| Compound | Symmetry | System | Theory | Result |
|---|---|---|---|---|
| monoclinic Na-Cd-Sn compound Na6CdSn2 | C2/m | external pressure of 2 GPa | r2SCAN meta-GGA | maximum distance from Na to its first-shell neighbors 3.779 Å; ΔV/V0 -9.085 % |
| orthorhombic Na4Si3Ge | Pmm2 | (010) biaxial strain, ε = +0.5% | r2SCAN meta-GGA | maximum distance from Na to its first-shell neighbors 3.841 Å; lattice strain Δd/d0 of the (010) planes -0.171 % |
| CsNaBi2Ti4O12 | Amm2 | -1% biaxial strain in the (001) plane | HSE06 hybrid DFT | maximum distance from Na to its first-shell neighbors 2.618 Å; lattice strain Δd/d0 of the (001) planes 1.185 % |
| monoclinic sodium pyrosilicate | P2/c | (001) biaxial strain, ε = +1% | r2SCAN meta-GGA | maximum distance from Na to its first-shell neighbors 2.536 Å |